1. orthorhombic Mo2S3Se [Pmc2_1, no. 26]: PBE+D3(BJ) E_form -0.93 eV atom⁻¹